Within binary-encounter-Bethe (BEB) theory on Hartree-Fock orbitals with an ωB97M-V threshold, gaseous SnF4(NHMe2) (name: (dimethylamine)tetrafluorotin) (remark: not checked against measurements) is found to have a total electron-impact ionization cross section at 100 eV of 13.2 Å², a total electron-impact ionization cross section at 200 eV of 11.7 Å², a total electron-impact ionization cross section at 500 eV of 7.43 Å² and a total electron-impact ionization cross section at 1000 eV of 4.66 Å².
The reaction Y(hfac)* + 2 F* → Y vacancy + YF2(hfac)(g) at a top Y atom (originally bonded to 3 O and 3 F) on fluorinated bixbyite Y2O3(111), with 3.1 F per nm² (1.94 nm² cell) was studied in HSE06-D3(BJ)//r²SCAN+rVV10 (remark: not checked against measurements; a state may be metastable), where its energy cost of releasing the etch product from the surface into the gas phase equals 7.60 eV.
Within RPBE, tungsten (W) [Im-3m, No. 229] (remark: not checked against measurements) is found to have a formation energy of an W Frenkel pair (isolated vacancy and interstitial) of 13.18 eV.
An In atom (bonded to 6 O; 3.65 Å from the defect) at an O vacancy holding one H (charge -1; as H on metal; the missing O was bonded to 1 In and 2 Ga; nearest metals In at 1.6 Å, Ga at 1.7 Å, Ga at 2.0 Å, Zn at 3.4 Å and In at 3.8 Å) in a-InGaZnO (In:Ga:Zn = 1:2:1) was studied in r2SCAN (remark: such values missed their lab check, which had only other elements; a learned potential made the glass; metals trap two of the electrons, and in HSE06 such forms are almost never as stable as charge +1), where its indium-115 quadrupolar coupling C_Q equals 200 MHz and its EFG tensor asymmetry equals 0.37.
the gas-phase reaction Al(dmap)Cl2 → AlHCl2 + CH3N(CH3)CH2C(CH3)O (dmap: 1-dimethylamino-2-propoxide) was studied in ωB97M-V//PBE0-D3(BJ) in PySCF (remark: not checked against measurements), where its ΔH_298K of reaction equals 318.2 kJ/mol.
RuO(OH)* dissociation into RuO* and OH* on Ru(10-11) was studied in harmonic transition-state theory on RPBE//rev-vdW-DF2, where its decadic logarithm of the forward rate coefficient in s⁻¹ at 200 °C equals 6.2, its decadic logarithm of the forward rate coefficient in s⁻¹ at 300 °C equals 7.5, its decadic logarithm of the forward rate coefficient in s⁻¹ at 400 °C equals 8.3 and its log10 of the site-normalized backward rate constant in s⁻¹ at unit coverages, 300 °C equals 9.1.
Within r²SCAN + Landauer transport, P substituting for Al at the Σ3 (111)[1-10] symmetric tilt grain boundary in CsCl-type RuAl (6.49 solute atoms per nm²) (remark: this method missed its lab check on pure metals' clean boundaries; may not be converged) is found to have a RA_doped − RA_clean of 0.2 fΩ m², an areal resistance of 1.71 fΩ m², an average reflection probability R of 70.3 % and an area-normalized Landauer conductance of 0.4118 ×10¹⁵ S/m².
Within PBE0-D3(BJ) on r²SCAN+rVV10 geometries, the reaction Si-N + HF → Si-F + H-N of one molecule with one Si-N bond in amorphous Si4O5N2 (at one 1.62 Å bond picked for a low transition state, with the attacked Si bonded to 4 N, and the leaving N to 2 Si at an angle of 142° to the bond) (remark: a learned potential made the glass) is found to have a calculated zone-center band gap of the bare supercell before adding the molecule of 5.80 eV and a calculated zone-centre energy gap of the cell before the neighbouring molecule reacts of 6.18 eV.
Within PBEsol, Ti_6 on α-cristobalite SiO2(101) with 4.9 F/nm² (unreacted with the surface) (remark: the same calculation in r2SCAN+rVV10 missed its lab check; may include a change of the surface itself; an atom lies within the surface; rests on an intact structure that is metastable against reacting with the surface; the program warned about an electronic state; the flat form isn't level) is found to have an energy of the heaped or upright form less the flat-lying form of -2.64 eV.
B incorporated interstitially at the interface of a commensurate heterostructure of tetragonal MoSi2(110) and Ta-terminated WC-type TaN(0001) (one solute atom per 0.71 nm², matched at 4:9 surface cells, rotated by 0.1°, TaN strained by 2.8% and 2.5%) was studied in r2SCAN (remark: this method missed its lab check; an idealized interface, with no sites tried inside the TaN; the host has moments that may be an artifact; the conductor would break within itself first), where its solute-induced change in the work of separation per solute atom in the Rice-Wang model, solute on the TaN side after fracture (negative = embrittling) equals -0.65 eV and its solute-induced change in the work of separation per unit area, with the solute left on the TaN fracture surface equals -0.15 J/m2.
Ir_2 cluster on monolayer MoTe2 (lowest form found, unreacted with the surface) was studied in HSE06+D3(BJ)//r²SCAN+rVV10 (remark: the same calculation in r2SCAN+rVV10 missed its lab check; rests on an intact structure that is metastable against reacting with the surface), where its binding energy per atom relative to isolated adatoms (positive = bound) equals 0.12 eV, its binding energy of one atom to the rest of the adsorbed cluster, relative to an isolated adatom (positive if bound) equals 0.25 eV and its Eb = (E_slab + n E_atom − E_cluster/slab)/n equals 3.54 eV.
Within PBEsol ΔSCF on r²SCAN+rVV10 geometries, an F atom (bonded to Hf; accepting an H bond from O; one of 3 alike) of intact adsorbed HfF4 on OH/4H-SiC(0001) (1 OH on every top-layer Si) (coverage 1.02 per nm²) (remark: its lab check passed, but had no case like this; an idealized termination) is found to have a F 1s core-electron binding energy (CEBE) from the adsorbate-free substrate's vacuum level on a scale anchored to one measured line of 689.23 eV.
Within rev-vdW-DF2, Ta(NH)* + CH3OH* formation from Ta(CH3OH)(NH)* on the (10-11) plane of ε-TaN with a terminating N layer (remark: this method missed its lab check) is found to have an Ea from the adsorbed reactant of 1.10 eV.
polar orthorhombic (Pca21) Hf0.5Zr0.5O2 with Ba on 6.25% of the cation sites and Ta on 12.5% of the cation sites (stress-free, one quasi-random Hf13Zr13Ta4Ba2O64 cell, single domain, axis 1 the long one and 3 along the polarization as counted from fluorite) was studied in r2SCAN (remark: not checked against measurements), where its elastic modulus C44 equals 84 GPa, its elastic modulus C55 equals 71 GPa and its elastic modulus C66 equals 102 GPa.
the conversion of Al(N(CH3)2)(acac)* to Al(acac)* plus N(CH3)2* on an Al3Sc(111) slab with a mixed Al/Sc top layer (acac: acetylacetonate) was studied in rev-vdW-DF2 (remark: this method puts whole depositions too far uphill), where its energy change of the surface reaction, each species adsorbed on its own equals 0.56 eV.
The recoil ejection of MgF from the surface of fluorinated MgO(111), with 13.1 bridging F per nm² (kick along the outward normal to the group MgF as a whole with ligands that it shared with its neighbours, which has 3 Mg-O, 2 Mg-F and 2 F-Mg bonds to the surface and whose Mg lies 0.96 Å below the highest atom, 0.91 nm² cell at 0 K) was studied in r²SCAN+rVV10 on r²SCAN geometries (remark: not checked against measurements), where its frozen-fragment dissociation energy for loss of neutral MgF equals 11.25 eV.
Within detailed balance with unit sticking on rev-vdW-DF2, SiH3I adsorbed on Si-terminated tetragonal WSi2(112) (remark: this method missed its lab check on binding energies) is found to have a log₁₀ of the desorption rate coefficient in s⁻¹ at 200 °C of 10.9, a log₁₀ of the desorption rate coefficient in s⁻¹ at 300 °C of 11.6 and a log₁₀ of the desorption rate coefficient in s⁻¹ at 400 °C of 12.1.
The reaction [C4H9S]* + MoCl5 → Cl* + [C4H9S]MoCl4 at a full inhibitor layer of butanethiol (bound by BuSH + OH* → C4H9S* + H2O; 3.0 per nm²), less one molecule per cell, on hydroxylated m-ZrO2(-111) slab carrying 4.5 bridging OH per nm² (1.33 nm² cell, gas at 10 Pa) was studied in transition-state theory on optB88-vdW//r²SCAN+rVV10 (remark: not checked against measurements; in the adsorbed product the ligand only bridges to the surface; no saddle was found; the products lie above the transition state; with estimated vibrations), where its log₁₀ of the net reaction rate per surface site (s⁻¹) at 250 °C, side reactions ignored equals 0.2, its log₁₀ of the net reaction rate per surface site (s⁻¹) at 400 °C, side reactions ignored equals 4.0 and its log₁₀ of the net reaction rate per surface site (s⁻¹) at 550 °C, side reactions ignored equals 4.0.
Within rev-vdW-DF2 on r²SCAN+rVV10 geometries, one Na atom on free-standing monolayer 1H-MoS2 with one Mo vacancy (remark: the same calculation in r2SCAN+rVV10 missed its lab check) is found to have an E_bind at the most favourable binding site, free-atom reference, positive when bound of 2.84 eV, a transition-state energy for penetration relative to the free atom of -1.82 eV, a ΔE_min (ref. adatom on pristine sheet) of -1.65 eV and an energy at the through-sheet saddle point with respect to an adatom on the defect-free sheet of -0.64 eV.
a free pair of neutral lithium and osmium atoms (lowest electronic state found, head-on collision, by centre-of-mass energy) was studied in scalar-relativistic LDA (remark: not checked against measurements; lacks spin-orbit coupling, which matters here), where its minimum approach distance at an energy of 1 eV equals 1.519 Å, its minimum approach distance at an energy of 3 eV equals 1.396 Å, its minimum approach distance at an energy of 10 eV equals 1.179 Å, its minimum approach distance at an energy of 30 eV equals 0.965 Å and its minimum approach distance at an energy of 100 eV equals 0.733 Å.
Within ωB97M-V without VV10//ωB97X-D3(BJ), gaseous SnF(OH)3 (name: fluorotrihydroxotin) (remark: not checked against measurements) is found to have an isotropic static electronic polarizability of 7.10 Å3.
The ligand transfer O* + BBr3 → O-BBr2* + Br*, which hands Br to a top Ga atom (originally bonded to 3 O) on Ga2O3(010) (β phase, bare surface) (1.37 nm² cell) was studied in ωB97M-V//r²SCAN+rVV10 (remark: not checked against measurements; the surface is metastable, as it has a lower form), where its E_ads of the reactant prior to reaction (more negative = stronger binding) equals -2.79 eV, its ΔE_rxn (separated reactants → product) equals -4.72 eV and its product energy relative to the isolated reactants, at the most favourable site found equals -4.74 eV.
gaseous FeI(CO)4 (name: tetracarbonyliodoiron) was studied in r²SCAN-D4//ωB97X-D3(BJ) (remark: not checked against measurements; the double hybrid and the other functionals disagree; probably a little low, as the bonds to iodine come out too short), where its vertical electron affinity (VEA) equals 2.17 eV and its vertical detachment energy of the anion equals 3.49 eV.
Within HSE06 on r²SCAN geometries, an In atom (bonded to 5 O; 3.46 Å from the defect) at interstitial H (charge +1; as a hydroxyl; nearest metals Ga at 2.5 Å, In at 2.7 Å, Ga at 2.9 Å, Ga at 3.2 Å and In at 3.2 Å) in amorphous InGaO_x (In/Ga = 3/1) (remark: such values missed their lab check, which had only other elements; a learned potential made the glass) is found to have an indium-115 quadrupolar coupling C_Q of 318 MHz.
Within r²SCAN on r²SCAN+rVV10 geometries, the reaction Ca-O + H2O → Ca-OH + H-O of one molecule with one Ca-O bond in amorphous CaMgSi2O6 (at the bond with the lowest transition state found) (remark: barely checked against measurements; a learned potential made the glass; probably about 0.2 eV too low, to judge by coupled cluster on molecules; the search is unsure in glasses with a metal; the molecule may have easier ways to react) is found to have a barrier to reaction from the molecule's energetically most favourable state beside the bond of 0.27 eV.
Within RPBE//rev-vdW-DF2, *CH3CHCO → *CH2CHCO + *H over Co(0001) is found to have an Ea from the adsorbed reactant of 0.79 eV and a TS energy vs. gas-phase reactant of 0.39 eV.
Within harmonic transition-state theory on rev-vdW-DF2, the reaction IrCl3* + BH2* → IrCl2* + BH2Cl* on Ir(111) (remark: this method missed its lab check on barriers; only an estimate, as no saddle converged; further bonds break past the saddle) is found to have a log10 of the forward rate constant in s⁻¹ at 200 °C, per site at unit coverages of 7.2, a log10 of the forward rate constant in s⁻¹ at 300 °C, per site at unit coverages of 8.2 and a log10 of the forward rate constant in s⁻¹ at 400 °C, per site at unit coverages of 8.9.
Within HSE06 on r²SCAN geometries, an O atom (bonded to 3 In and 1 Zn; 3.21 Å from the defect) at an O vacancy (charge 0; the missing O was bonded to 3 In and 1 Zn; nearest metals In at 1.8 Å, Zn at 1.8 Å, In at 2.5 Å, In at 3.1 Å and Zn at 3.6 Å) in a-InGaZnO (In:Ga:Zn = 4:2:3) (remark: such values missed their lab check; a learned potential made the glass) is found to have a ¹⁷O C_Q of -2.98 MHz.
Within transition-state theory on HSE06-D3(BJ)//r²SCAN+rVV10, the reaction Mo(PhEt)2 → Mo(PhEt)* + PhEt (Mo(PhEt)2 = bis(ethylbenzene)molybdenum) at a full inhibitor layer of butanal (bound by butanal → C4H8O*; 0.9 per nm²) on a-Si3N4 surface bearing 4.3 NH2 groups and 4.3 NH groups per nm² (1.16 nm² cell, gas at 10 Pa) (remark: not checked against measurements; crowded by its periodic images; from a constrained structure, not a true saddle; its edge-sharing tetrahedra may be unusually reactive; one patch of a glass that a learned potential made; the separated products may be too high; the slab has a lower form; with estimated vibrations) is found to have a log₁₀ of the net reaction rate per surface site (s⁻¹) at 150 °C, side reactions ignored of -12.0, a log₁₀ of the net reaction rate per surface site (s⁻¹) at 250 °C, side reactions ignored of -9.0 and a log₁₀ of the net reaction rate per surface site (s⁻¹) at 350 °C, side reactions ignored of -7.6.
Within HSE06, the Al(i) defect in alpha-alumina (charge -2, spin 1/2, about C3 symmetry) (remark: the state is in doubt) is found to have a N↑ − N↓ summed over all Al atoms of 0.67 electrons and a N↑ − N↓ summed over all O atoms of 0.33 electrons.
one Pt atom on free-standing pristine graphene sheet under 4% biaxial tension (where it lands) was studied in r²SCAN+rVV10 (remark: this method missed its lab check), where its distance from the sheet's mid-plane equals 2.00 Å.
Mo(CH3NCH2)(N(CH3)2) adsorbed on Mo/N-terminated β-Mo2N(001) was studied in RPBE//rev-vdW-DF2 (remark: the same calculation in rev-vdW-DF2 missed its lab check), where its formation energy referenced to solid Mo and gas-phase CH4, NH3 and H2 equals 4.89 eV.